Simulation summary

atomic I coadsorbed with 7.8 preadsorbed CO per nm² on Ir(111), lateral cell area: 1.03 nm² by RPBE//rev-vdW-DF2 (remark: the same calculation in rev-vdW-DF2 missed its lab check on clean surfaces; the layer rearranges into a higher form than its reference, and a lower one may exist) => adsorption energy ΔE_ads (exothermic negative) -1.62 eV, ΔΔE_ads vs. clean surface (positive = weaker binding) 0.75 eV
diamond cubic Si in Fd-3m, Pd on Si's site next to interstitial H, in its lowest form at each charge by HSE06 (remark: it may have changed its form) => formation energy shift for q = 0 under +2% in-plane biaxial strain on (001), energetically preferred orientation -283 meV
reaction Al(CH3)2Cl* → Al(CH3)Cl* + CH3* on Al-terminated Al3Ta(110) precovered with 8.6 CH3O per nm², lateral cell area: 1.4 nm² by r²SCAN+rVV10//rev-vdW-DF2 (remark: the same calculation in rev-vdW-DF2 missed its lab check on clean surfaces' barriers; the layer has a lower arrangement that the search missed; the surface itself rearranges; the layer rearranges into a higher form than its reference, and a lower one may exist) => transition-state energy referenced to the vapor-phase reactant 1.23 eV
Ge(001)-(2×1)-Cl surface, reaction SiH3(g) + Cl* → SiH3Cl(g) (abstraction by a radical) at a surface Sn atom next to Ge, lateral cell area of 2.56 nm² by rev-vdW-DF2//r²SCAN+rVV10 (remark: not checked against measurements) => E_rxn (separated products vs. separated reactants) -1.35 eV, E_rxn with the gaseous product still adsorbed, relative to the separated reactants -1.65 eV, desorption energy of the gas-phase product 0.30 eV
amorphous InGaZnO_x (In/Ga/Zn molar ratio 3/2/1), Ga atom (bonded to 5 O; 3.21 Å from the defect) at an O vacancy holding one H (charge -1; as H on metal; the missing O was bonded to 2 In and 2 Ga; nearest metals Ga at 1.6 Å, Ga at 1.7 Å, In at 2.5 Å, In at 2.9 Å and In at 3.5 Å) by r²SCAN (remark: such values missed their lab check; a learned potential made the glass; metals trap two of the electrons, and in HSE06 such forms are almost never as stable as charge +1; includes a lasting rearrangement of the glass) => ⁷¹Ga quadrupolar coupling constant C_Q 5.9 MHz, electric field gradient asymmetry parameter 0.71
OH-terminated α-cristobalite SiO2(101) bearing 4.9 single Si–OH groups per square nanometer, C atom (in C10H26HfN3; bonded to 2 H, N and C; one of 5 alike) of the adsorbed product of the step O-Hf(NEt2)3* → O-Hf(NHEt)(NEt2)2* + CH2=CH2 (earlier: Hf(NEt2)4 binds at O-H and loses NEt2 as HNEt2), areal coverage of 0.61 per square nanometer by HSE06 ΔSCF on r²SCAN+rVV10 geometries (remark: not checked against measurements; the product may have lower forms) => core-level C 1s binding-energy shift (relative to C bonded to 2 H, N and C in gaseous Hf(NEt2)4, a mean over 8 such atoms) 0.06 eV
OH- and NH-covered beta-phase Si3N4(0001) (6.0 and 6.0 per nm², respectively), C atom (in C11H24N3Zr; bonded to H, 2 C and Zr; one of 5 alike) of reacted ZrCp(NMe2)3 (turned into C11H24N3Zr (with H from the slab, on O)), areal coverage of 0.67 per square nanometer by HSE06 ΔSCF on r²SCAN+rVV10 geometries (remark: not checked against measurements; the surface is metastable, as it has a lower form; other products may be lower) => C 1s XPS binding-energy shift vs. the C with H, 2 C and Zr neighbors in gas-phase CpZr(NMe2)3 -0.04 eV
an extra Mg atom in amorphous SiOₓ with x = 1.75, Fermi level at mid-gap by HSE06 on r²SCAN geometries (remark: not checked against measurements; the glass is a bond-switching model; no lower charge was tried) => stable charge state q 0.00 e
m-HfO2, Nb-for-Hf substitution (Nb_Hf), charge 0, spin 1/2, about C1 symmetry, nucleus: Hf with 7 O at 2.04 to 2.24 Å, 3.41 Å from the atom with the most spin by HSE06 => N↑ − N↓ in the atom's Voronoi cell 0.006 electrons, s-projected spin magnetization within the atom's PAW sphere 0.001 electrons, d-orbital spin population in the atom's PAW sphere 0.005 electrons
O_i near the SiO2/4H-SiC interface, polar (0001) and (000-1) faces, 0.4 Å into the amorphous SiO2 from interface 2, the C face, (000-1), of 4H-SiC against SiO2, bonded to 1 C + 1 Si at charge +1, bonded to 3 Si at charge -2 by TASK (remark: one site in one model; the same calculation in HSE06 missed its lab check) => effective U for charge state 0 4.76 eV, effective U for charge state -1 -0.35 eV
outward diffusion of O at the Ru(10-10) surface, the most weakly bound atom of an adsorbed layer of 4.3 O atoms/nm² (3 per cell), with the others left on the surface, from its most stable site up to 2.15 Å deep to that on the surface by rev-vdW-DF2 (remark: not checked against measurements; rough, as the saddle is mainly a motion of other atoms; the saddle leads to a state with another adatom moved) => ΔZPE‡ -0.02 eV, prefactor of the rate constant at 300 °C 7.2e+12 s⁻¹
reactant complex of the gas-phase protolysis Ti(N(CH3)2)4 + CH3CH(CH3)OH → Ti(CH3CH(CH3)O)(N(CH3)2)3 + HN(CH3)2, multiplicity = 1 by ωB97X-D3(BJ) => H–N separation for the bond created by the reaction 2.01 angstrom, Mayer bond order of the H–N bond formed in the reaction 0.04
beta-Ga2O3, Fe-for-Ga substitution paired with a Zn-for-Ga substitution (Fe_Ga–Zn_Ga), charge -1, spin 5/2, on the Ga site with 4 O at a mean 1.84 Å and the Ga site with 6 O at a mean 2.00 Å, about C1 symmetry, nucleus: Fe with 6 O at 1.88 to 2.17 Å, part of the defect and with the most spin by PBEsol on HSE06 geometries => N↑ − N↓ in the atom's Voronoi cell 4.027 electrons
InGaZnO4, O primary knock-on atom (PKA), layered, Ga/Zn-ordered structure, axes b < a < c, bonded to 2 Ga and 2 Zn, 182-atom cell at 0 K, kicked about 3° off [010], 33° from pointing at a bonded neighbour, on a line that passes 0.2 Å from the O atom 3.3 Å ahead, one trajectory after a recoil of 17.2 eV by r²SCAN molecular dynamics (remark: may be off, as a trajectory didn't conserve energy well) => kinetic energy of the primary knock-on atom at 314.51 fs 0.00 eV, kinetic energy of the primary knock-on atom at 468.26 fs 0.00 eV
aqueous oxidation of the Si-Si bond of SiH(OSiH3)(SiH3)-SiH3 (a cluster model of silicon's native oxide) by peracetic acid with HF, 3 extra explicit H2O, preassociated etchant at 1 mol/L, multistep oxidation by PBE0-D3(BJ)/SMD//B3LYP-D4 (remark: this method missed its lab check) => ΔG‡(25 °C, largest rise from reactants or any earlier minimum) 81.8 kJ mol⁻¹, log10(k_Eyring/s⁻¹) per bond at 25 °C with 1 mol/L pre-associated etchant -1.5
the reaction Si2H6* + Br* → SiH3SiH2* + HBr* on Si-terminated TaSi2(10-12) precovered with 7.9 Br per nm², 1.53 nm² cell by rev-vdW-DF2 (remark: the layer has a lower arrangement that the search missed; the barrier may be too high, as the path starts above the reactants' lowest state; the surface itself rearranges; the layer rearranges into a higher form than its reference, and a lower one may exist; may include a further rebuilding of the surface) => breaking Si-H bond distance at the TS 1.71 angstrom, H-Br separation at the saddle point for the nascent bond 2.00 angstrom, rigid-slab imaginary frequency at the first-order saddle point, given as a positive number 638 1/cm, transition-state net Bader charge of the adsorbate -0.39 e, ZPE difference between transition state and initial state -0.07 eV
interstitial H near the interface of h-BN on monolayer WSe2, depth 0.5 Å in 1L-WSe2 (from interface 2), 1 N neighbours at q = +1, 1 B neighbours at q = -1 by HSE06+D3(BJ) (remark: one site in one model; includes a wider rearrangement of the stack; not converged with the cell's size; this method missed its lab check; includes rebonding) => offset ΔQ of the potential energy minima in the configuration coordinate diagram, +1/-1 3.8 amu^½ Å
Si(OSiH3)(SiH3)2-H + ClO⁻ reaction in water oxidizing the Si-H bond (cluster model of silicon's native oxide), with 3 extra water molecules treated explicitly, 1 mol L⁻¹ etchant, oxidation via a multistep mechanism by LC-ωPBE-D3(BJ)/SMD//B3LYP-D4 (remark: this method missed its lab check) => free energy of the pre-reaction complex with respect to the isolated reactants at 25 °C 31.0 kJ mol⁻¹, relative Gibbs energy of the intermediate adduct (25 °C, separated reactants taken as zero) 28.3 kJ mol⁻¹, Gibbs energy of the second transition state relative to the separated reactants, H–O forms, Si–H breaks and O–Cl breaks, 25 °C 84.6 kJ mol⁻¹, Gibbs free energy of the product complex relative to the separated reactants at 25 °C -391.5 kJ mol⁻¹
Ga3AlP4 in #215, Ir-for-Al substitution (Ir_Al), alloy with an ordered atomic arrangement by r²SCAN (remark: the spin is unsure) => number of unpaired electrons (q = +2) 0.0
pre-reactive complex for gas-phase ligand exchange between ReCl5 and AlI3 to form ReCl4I and AlClI2, triplet spin state by ωB97X-D3(BJ) => S − S(separated reactants) at 298 K and 1 bar -162.9 J/(mol K), q_Hirshfeld (first reactant fragment) 0.35 e, net spin population on the first reactant fragment 1.98
bare rutile TiO2(110), ordered monolayer of the carboxylic acid C5H10O2 (R-COOH → RCOO* + H*, R = butyl, H* on a surface anion), 5.23 molecules per nm², 2 per cell by rev-vdW-DF2 (remark: not checked against measurements; sensitive to the slab's thickness; not every molecule is bonded to the surface; protons moved, so the layer isn't quite the equation's product) => monolayer formation energy per molecule from the uncoated substrate and the vapor (negative values favorable) -1.58 eV, ΔE_rxn per unit area (vs uncoated surface + gas, negative if exothermic) -8.3 eV/nm²
a Si dangling bond (backed by one Ge, one O and one Si) near the interface of HfO2/SiO2 on Si0.75Ge0.25(001) strained to Si, 0.6 Å into the Si0.75Ge0.25 from interface 1, the upper (001) face of Si0.75Ge0.25 against SiO2, total charge 0, reaction: Si• + H2O → Si-OH + H by r²SCAN+rVV10 (remark: one path at one site in one model; the released atom ends up bonded, not free; an end point may not be fully relaxed; the products have a lower arrangement; not checked against measurements) => energy of the final state with respect to the neutral dangling bond plus free H2O -0.58 eV
Li/Y co-substituted wurtzite ZnO with cation-site fractions of 8.33% Li and 8.33% Y, zero stress, one Zn40Li4Y4O48 special quasirandom structure (SQS), single-domain by LDA (remark: the same calculation in r2SCAN+rVV10 missed its lab check) => d33 piezoelectric coefficient 21.0 pm/V, d31 piezoelectric coefficient -9.8 pm/V, d15 piezoelectric coefficient -16.8 pm/V, thin-film piezoelectric coefficient d33,f along c, substrate-clamped 9.27 pm/V
single interstitial Li atom in a-Ni55W45, starting positions at the largest voids, after relaxation, mean over sites by r²SCAN (remark: not checked against measurements; a learned potential made the glass) => insertion energy relative to bulk Li 0.77 eV